At the r2SCAN meta-GGA level, hexagonal Ga3Cu2Y [No. 191] shows a calculated band-gap energy of 0.0 eV.